Calculated properties

HSE06 on r2SCAN+rVV10 geometries gives a 4-layer stack of MoS2 in AbA BcB AbA BcB stacking (sites lettered from the bottom, anions in capitals, in an applied vertical field D/ε0, positive upward, atoms held fixed) (remark: not checked against measurements) a computed E_gap under a -2 V/nm applied field of 1.127 eV, a computed E_gap under a 0 V/nm applied field of 1.532 eV and a computed E_gap under a 2 V/nm applied field of 1.081 eV.
r2SCAN+rVV10 predicts that AbBcBbA BcCaCcB-stacked bilayer MoSi2N4 with parallel layer orientation (site order bottom to top, uppercase = anion, E_ext = D/ε0 along +z (up), fixed ions) (remark: not checked against measurements) has a computed E_gap under a -2 V/nm applied field of 1.321 eV, a computed E_gap under a -1 V/nm applied field of 1.547 eV, a computed E_gap under a -0.4 V/nm applied field of 1.681 eV, a computed E_gap under a 0 V/nm applied field of 1.767 eV, a computed E_gap under a 0.4 V/nm applied field of 1.843 eV and a computed E_gap under a 1 V/nm applied field of 1.794 eV.
HSE06 on r2SCAN+rVV10 geometries predicts that 3-layer H-MoTe2 with AbA CaC AbA stacking (site order bottom to top, uppercase = anion, E_ext = D/ε0 along +z (up), fixed ions) (remark: not checked against measurements) has a computed E_gap under a -2 V/nm applied field of 1.144 eV, a computed E_gap under a 0 V/nm applied field of 1.423 eV and a computed E_gap under a 2 V/nm applied field of 1.144 eV.
HSE06 on r2SCAN+rVV10 geometries gives bilayer WSSe with the S–S interface (Se–W–S/S–W–Se) and AbA BcB stacking (site order bottom to top, uppercase = anion, E_ext = D/ε0 along +z (up), fixed ions) (remark: not checked against measurements) a computed E_gap under a -2 V/nm applied field of 1.581 eV, a computed E_gap under a 0 V/nm applied field of 1.651 eV and a computed E_gap under a 2 V/nm applied field of 1.515 eV.